DFT results

- orthorhombic perovskite zinc metagermanate, (100) face, 5.1 Å film: HSE12s computed smallest direct gap 3.632 eV
- InGaTe2 (space group P3m1), sheet, 1 layer: HSE06+D3 computed smallest direct gap 2.145 eV